Crystal, Symmetry, Case, Method, Remark, Result
orthorhombic Cd3CSe, "Pmmm, No. 47", -, SevenNet-l3i5 (machine-learned potential), without LO-TO splitting, maximum zone-center phonon frequency (no LO-TO splitting) 620 1/cm
orthorhombic Li2EuNb2O7, "Cmcm, No. 63", -, PBE+U, -, cell volume per atom 12.2 Å³/atom
In2Al2PAs3, R3m, "-2.4% biaxial strain in the (11-20) plane, other dimensions held", DFT (PBEsol), -, electronic density of states near the Fermi level (within about 0.2 eV) 0.418 states/eV per atom; energy difference ΔE with respect to the unstrained lattice 14.10 meV/atom; direction-averaged in-plane stress σip (positive for tension) -4.972 GPa
GeSiO4, Cmmm, on the lattice of SnSiO4, SevenNet-l3i5 (machine-learned potential), -, lowest optical phonon frequency at Γ (imaginary shown as negative) 147.5 1/cm
monoclinic ordered GaP0.25As0.25Sb0.5, "Cm, No. 8", -1.6% biaxial strain in the (001) plane, PW91, -, energy difference ΔE with respect to the unstrained lattice 4.835 meV/atom; direction-averaged in-plane stress σip (positive for tension) -1.806 GPa
rock-salt GeSe, -, -, r²SCAN+rVV10, -, Hill-averaged shear modulus GH 49.03 GPa; Young's modulus (Voigt–Reuss–Hill average) 117.8 GPa; single-crystal elastic constant C11 183.8 GPa; single-crystal elastic constant C12 6.74 GPa; single-crystal elastic constant C44 32.27 GPa; ν (Hill average) 0.202
trigonal In6PAs5, "P3m1, No. 156", +2.4% biaxial strain in the (0001) plane, GFN1-xTB (tight binding), -, energy difference ΔE with respect to the unstrained lattice 8.037 meV/atom; direction-averaged in-plane stress σip (positive for tension) 1.954 GPa
orthorhombic FeVO4, "Cmmm, No. 65", -, PET-OMat-S (machine-learned potential), -, lowest optical phonon frequency at Γ (imaginary shown as negative) -307.2 1/cm
NbWO5, I4mm, at 6 GPa, DFT (PBEsol), -, cell volume per atom 17.5 Å³/atom
hexagonal Ta5VN6, "P-62m, No. 189", -, optB88-vdW, -, electronic density of states near the Fermi level (within about 0.4 eV) 0.161 states/eV per atom
cubic Ca3In, "Fm-3m, No. 225", -, revTPSS, -, formation energy from the elements -0.22 eV per atom
orthorhombic Mo2P3F3, "Cmmm, No. 65", at 6 GPa, DFT (r2SCAN), -, cell volume per atom 19.2 Å³/atom